We ran r²SCAN on Au on Hf's site in HfZrO4 (Pc) (polar orthorhombic phase, Hf and Zr in alternate (001) planes, charge -3, atom: Zr with 7 O at 2.04 to 2.31 Å and 1 Au at 2.84 Å, 2.8 Å from the defect) and found that its ground-state Bader charge of Zr is 2.60 e and its defect-induced change in the Bader charge on zirconium is -0.07 e.
When the NbCl₃⁺ + Cl + 2e⁻ channel in electron ionization of gaseous NbCl₄ is calculated with CCSD(T)//ωB97X-D3(BJ) (remark: not checked against measurements), the thermochemical threshold Eth(0 K) is 12.08 eV.
We ran detailed balance with unit sticking on RPBE//rev-vdW-DF2 on MoOBr₃ on Si-terminated Mo₃Si(110) (remark: the same calculation in rev-vdW-DF2 missed its lab check on binding energies; some starts fell apart, so it may be short-lived) and found that its log₁₀ of the desorption rate coefficient in s⁻¹ at 200 °C is 4.6, its log₁₀ of the desorption rate coefficient in s⁻¹ at 300 °C is 7.2 and its log₁₀ of the desorption rate coefficient in s⁻¹ at 400 °C is 9.0.
We ran r2SCAN-D4/SMD//B3LYP-D4 with no outer waters and a literature proton hydration energy on the reaction [WO₂(C₃H₃O₄)(OH)(H₂O)](aq) ⇌ [WO₂(C₃H₂O₄)(OH)(H₂O)]⁻(aq) + H⁺(aq) (ligand, in any protonation state: malonate) (remark: the same calculation in ωB97M-V/SMD missed its lab check; the method's mean absolute error on like measurements is 4.0 log units) and found that its dissociation constant (pKa, 25 °C) is -2.2.
When a C atom (bonded to 3 H and C; 3.1 Å above the adsorbate-free surface's top heavy atom) of intact adsorbed Ru(EtCp)2 on clean α-Al₂O₃(0001) surface (coverage 0.73 per nm²) is calculated with PBEsol ΔSCF on r2SCAN+rVV10 geometries (remark: its lab check passed, but had no case like this), the C 1s binding energy (referenced to the vacuum level of the adsorbate-free surface, calibrated to one measured line) is 290.23 eV.
We ran r2SCAN with HSE06 band edges on N substituting for Ge in zinc-blende GeSi (remark: this method missed its lab check) and found that its transition level ε(-/0) measured from the VBM is 0.83 eV and its transition level ε(-/0) measured down from the CBM is 0.26 eV.
When the surface reaction MoO(NH₃)Cl₂(ads) → MoO(NH₂)Cl₂(ads) + H(ads) on the Mo/N-terminated (001) plane of β-Mo₂N is calculated with rev-vdW-DF2 (remark: this method puts whole depositions too far uphill), the reaction energy for separately adsorbed reactants and products is -1.11 eV.
We ran r2SCAN+rVV10 on rescaled r2SCAN geometries on oxygen trapped by the nickel vacancy in Ni₂Al₃ (P3̄m1, #164) (O next to 4 Al, including the vacancy's formation, O taken from O2 gas, removed Ni referred to the pure element) (remark: not checked against measurements) and found that its solution energy without ZPE correction is -1.64 eV and its ΔE_sol (with r2SCAN ZPE correction) is -1.62 eV.
When the reactant complex of the gas-phase abstraction In(CH3)3 + CH3 → In(CH2)(CH3)2 + CH4 (doublet) is calculated with ωB97M-V//ωB97X-D3(BJ) (remark: not checked against measurements), the relative enthalpy at 298 K (vs. separated reactants) is -19.0 kJ/mol.
When the ligand transfer F* + AlCl(CH3)2 → CH3* + AlFCl(CH3), which hands CH3 to a top Hf atom (originally bonded to 5 F and 3 O; already with 1 CH3 in place of as many F) on F-terminated m-HfO₂(1̄11) (18.3 F nm⁻²) (1.31 nm² cell) is calculated with r2SCAN+rVV10 (remark: a surface atom is also pulled from its site; the product has a lower form; the starting surface has a lower form; the surface is metastable, as it has a lower form), the equilibrium length of the newly formed C-Hf bond in the optimized product structure is 2.16 Å.
We ran a collision-limit estimate on r2SCAN-D4//PBE0-D3(BJ) on the gas-phase reaction FeCpMe(CO)2 → FeCp(CO)2 + Me (remark: not checked against measurements) and found that its common logarithm of an upper bound on the high-pressure-limit rate constant in s⁻¹ at 200 °C is -0.2, its common logarithm of an upper bound on the high-pressure-limit rate constant in s⁻¹ at 300 °C is 3.1 and its common logarithm of an upper bound on the high-pressure-limit rate constant in s⁻¹ at 400 °C is 5.5.
When a Ga vacancy defect in β-Ga₂O₃ (C2/m, #12) (on the Ga site with 4 O neighbours at a mean 1.84 Å, net spin 1 μB at charge -2 and 0 μB at charge -3, in a metastable form at charge -2) is calculated with HISS (remark: one charge is never the lowest (negative U); such values missed their lab check), the classical (Franck-Condon) emission energy for radiative electron capture at charge -2 is 1.37 eV and the optical ionization energy (vertical) for electron detrapping from charge -3 is 4.33 eV.
When the reaction BuSH → SBu* + H* (by S-H scission; BuSH = butanethiol) on H/Ge(100)-(2×1) at one H per dimer atom (1.28 nm² cell) is calculated with HSE06-D3(BJ)//r2SCAN+rVV10 (remark: r2SCAN+rVV10 missed its lab check on barriers), the transition-state energy relative to the adsorbed state is 1.38 eV and the TS energy relative to separated reactants is 0.86 eV.
When a free-standing 1.33 nm thick (111) film of Ir (Fm-3m) (6 atomic layers) is calculated with PBEsol on rescaled r2SCAN geometries (remark: not checked against measurements), the energy per atom relative to the bulk crystal at 0 K is 0.355 eV atom⁻¹ and the excess energy per unit nominal surface area at 0 K is 2.69 J m-2.
When the reaction SiH3(NSi2H6) → SiH2(NSi2H6)* + H* at a full inhibitor layer of aniline (bound by aniline → C6H6N* + ½ H2; 2.0 per nm²) on W (110), bare (1.48 nm² cell) is calculated with rev-vdW-DF2//r2SCAN+rVV10 (remark: not checked against measurements; from a constrained structure, not a true saddle), the TS energy relative to separated reactants is -3.51 eV and the change in transition-state energy due to the inhibitor (inhibited − uninhibited, most favorable site on each) is 2.48 eV.
We ran HSE06 on a defect-free In-O bonding site near the interface of an a-SiO₂ film on a-InGaZnO₄ (model 2) (0.4 Å into the amorphous SiO2 from interface 1, total charge 0, reaction: among the atoms of In-O + HCl, a step that breaks In-O, In-O and In-O and forms In-O, In-O, In-Cl and Zn-O) (remark: one path at one site in one model; a more direct path may be much lower; an end point may not be fully relaxed; may include a change elsewhere in the stack; more than one step, with one saddle converged; not checked against measurements) and found that its Ea (forward) is 0.60 eV.
We ran harmonic transition-state theory on r2SCAN+rVV10//rev-vdW-DF2 on the elementary step CCC* → C2* + C* on the silicon-terminated (011) surface of IrSi (indexed with b < a < c) (remark: the same calculation in rev-vdW-DF2 missed its lab check on barriers) and found that its decadic logarithm of the forward rate coefficient in s⁻¹ at 200 °C is -7.0, its decadic logarithm of the forward rate coefficient in s⁻¹ at 300 °C is -3.4, its decadic logarithm of the forward rate coefficient in s⁻¹ at 400 °C is -0.9 and its base-10 logarithm of the per-site reverse rate constant in s⁻¹ at 300 °C and unit coverages is 3.3.
When C substituting for N in AlN (in the growth that favours it most, with chemical potentials relative to the elements of 0 eV for C and -2.87 eV for N) is calculated with r2SCAN with HSE06 band edges (remark: an unsure finite-size correction; not checked against measurements), the formation energy E_f of the defect with charge +5 for a Fermi level at the top of the valence band is 0.87 eV, the formation energy E_f of the defect with charge +4 for a Fermi level at the top of the valence band is 1.00 eV and the formation energy E_f of the defect with charge +3 for a Fermi level at the top of the valence band is 1.28 eV.
We ran PBE0-D3(BJ)//ωB97X-D3(BJ) on gas-phase ZrI homolysis to Zr and I (remark: not checked against measurements; includes a large, rough spin-orbit shift; a ground state's spin is unsure; an atom's spin-orbit lowering may be too small) and found that its bond dissociation energy (BDE) at 0 K is 3.63 eV.
We ran ωB97M-V/C-PCM//B3LYP-D4 on the water-induced splitting of the Si–N linkage of Si(NH₂)F₂-N(SiH₃)₂ (a molecular model of silicon nitride) in aqueous media (3 further explicit waters, in pure water, associative path) (remark: this method missed its lab check; probably overstates the barrier, as another protonated group would leave first; ωB97M-V's Si-N barriers are far below those from measured etch rates) and found that its free energy of activation ΔG_act (25 °C, max. rise from reactants or any prior minimum) is 51.7 kJ/mol and its log10 of the per-bond transition state theory rate in s⁻¹ at 25 °C in pure H2O is 3.7.
When aqueous-phase scission of the yttrium–oxygen bond in YF₂(H₂O)-OY(OH)₂(H₂O) (a molecular model for Y₂O₃) by HF (3 further explicit waters, etchant at 1 mol/L, a path on which the metal first binds the new group) is calculated with r2SCAN-D4/SMD//B3LYP-D4 (remark: this method missed its lab check; the metal has fewer neighbors than in many solids, so may react far more easily than its film; the metal may hold too few waters; ωB97M-V's barriers on metals are below measured ones; forms with a further bridge, which can be much lower, were left out), the free energy of activation ΔG_act (25 °C, max. rise from reactants or any prior minimum) is 39.3 kJ/mol and the log10 of the Eyring rate constant per bond (s⁻¹) at 25 °C and 1 M etchant is 5.9.
When the reaction N-[C3H7Cl2Si]* + Hf(NMe2)4 → N-Hf(NMe2)3* + [C3H7Cl2Si]NMe2 (Hf(NMe2)4 = tetrakis(dimethylamido)hafnium) at a full inhibitor layer of trichloro(propyl)silane (bound by Si(nPr)Cl3 + H* → SiC3H7Cl2* + HCl; 2.6 per nm²), less one molecule per cell, on amorphous Si3N4 with 4.3 NH2 and 4.3 NH per nm² (1.16 nm² cell) is calculated with ωB97M-V//r2SCAN+rVV10 (remark: not checked against measurements; its edge-sharing tetrahedra may be unusually reactive; one patch of a glass that a learned potential made; the slab has a lower form), the final-state energy with products adsorbed, relative to reactants at infinite separation is -0.66 eV.
We ran ωB97M-V//ωB97X-D3(BJ) on the gas-phase dissociation CF3CF2CHF2⁻ (much stretched) → CHF2CF2⁻ + CF3 (parent molecule: 1,1,1,2,2,3,3-heptafluoropropane) (remark: not checked against measurements; the ion is at best metastable) and found that its E_diss at 0 K is 2.20 eV.
We ran PBEsol (partly with r2SCAN force constants) + T-matrix and Boltzmann transport on O substituting for C in 3C-SiC (charge +1, 1 unpaired electron, no free-carrier scattering, 1e20 defects/cm³) (remark: the same calculation in r2SCAN missed its lab check on dopants that give free carriers; the defect's scattering is probably a little low; leaves out scattering by the defect's spin or reorientation) and found that its lattice thermal conductivity κL at 200 K is 382 W m-1 K-1, its lattice thermal conductivity κL at 400 K is 197 W m-1 K-1 and its lattice thermal conductivity κL at 600 K is 135 W m-1 K-1.
When an O atom (in CO; bonded to C) of reacted Mo(CO)6 (split into C5MoO5 (on Al and Ru) and CO (on Al and Ru)) on bare RuAl(110) (coverage 1.00 per nm²) is calculated with PBEsol ΔSCF on r2SCAN+rVV10 geometries (remark: not checked against measurements; other products may be lower), the chemical shift ΔEb of the O 1s photoelectron line against C-bonded O in Mo hexacarbonyl vapour, on adding the substrate's work function before adsorption is -4.13 eV.
We ran rev-vdW-DF2 on r2SCAN+rVV10 geometries on one Cr atom on free-standing graphene with a six-atom hole (one ring) whose 6 rim atoms each carry one F (remark: not checked against measurements; a trap on the path costs more to leave) and found that its energy barrier for passing through the monolayer from the landing site is 0.59 eV.
We ran LAK on r2SCAN geometries on an In atom (neighbours O at 2.08, 2.08, 2.15, 2.18 and 2.23 Å; nearest metal Zn at 3.10 Å; 4.15 Å from the defect) at an O vacancy (charge +1; the missing O was bonded to 2 In and 2 Zn; nearest metals In at 1.7 Å, Zn at 2.2 Å, Zn at 2.5 Å, In at 2.6 Å and Zn at 2.9 Å) in amorphous indium-zinc oxide (1:2 In:Zn) (remark: a learned potential made the glass; it may ionize in a larger cell; this form is never the stable one in HSE06) and found that its s contribution to the local spin moment in the PAW sphere is 0.001 electrons, its atomic p spin population (PAW sphere) is 0.001 electrons and its net spin of d character in the atom's projector augmented-wave sphere is 0.001 electrons.
We ran PBE0-D3(BJ)//ωB97X-D3(BJ) on the reactant complex of the gas-phase reaction CH3C(O)OH + Si(NH2)(OSiH3)3 → NH3 + Si(OSiH3)3(OC(O)(CH3)) (singlet; second reactant: a molecular model of an amino group on oxide; surface modeled: silicon oxynitride) (remark: not checked against measurements) and found that its relative enthalpy at 298 K (vs. separated reactants) is -46.7 kJ/mol.
We ran r²SCAN on Ce substituting for Ta in B-Ta₂O₅ and found that its closest cerium–oxygen distance, charge state +1 is 2.07 Å, its Ce off-site displacement, q = +1 is 0.42 Å, its closest cerium–oxygen distance, charge state -2 is 2.15 Å and its Ce off-site displacement, q = -2 is 0.17 Å.
When the Si adatom on HfSi(110) (FeB-type, Hf/Si-terminated) (ideal cut) is calculated with r²SCAN (remark: not checked against measurements; another, rearranged cut of this plane is lower; this ideal face wouldn't be stable in equilibrium), the effective energy of formation at 300 °C with respect to the bulk stoichiometric crystal is -0.15 eV.
We ran LDA on wurtzite GaN with 4.17% Nd on the cation sublattice (stress-free, one quasi-random Ga46Nd2N48 cell, single domain) (remark: not checked against measurements) and found that its elastic modulus C11 is 339 GPa, its elastic modulus C12 is 136 GPa, its elastic modulus C13 is 106 GPa, its elastic modulus C33 is 372 GPa and its elastic modulus C44 is 87 GPa.
When SiH3(NMe2) adsorbed on Ru(0001), with a quarter layer of O in hcp hollows (2×2) (coverage 0.99 per nm², intact) is calculated with rev-vdW-DF2 (remark: at best metastable, as a reacted form is lower in r2SCAN+rVV10), the shortest bond length between an N atom of the adsorbate and an Ru atom of the surface is 2.42 Å.